Simulation summary

## krypton (Kr) (No. 194)
rVV10 results
volume: 42.1 Å³/atom

## CSi7 (No. 115), uniaxial [110] strain of +3%
MACE-MPA-0 (machine-learned potential) results
volume: 17.7 Å³/atom